Calculated properties

Crystal; System; Method; Remark; Energy of the substitutional Mg above the most stable state of Mg there [eV]; Energy of the pair of substitutional Mg and a vacancy on Cu sites above the most stable state of Mg there [eV]
Mg diffusion along the coincidence interface of Cu(111) with N-terminated TiN(111); matched at 4:3 surface cells, rotated by 30°, TiN strained by -2.4% and -2.4%; PBEsol; "the same calculation in r2SCAN missed its lab check; an idealized interface"; 0.00; 0.21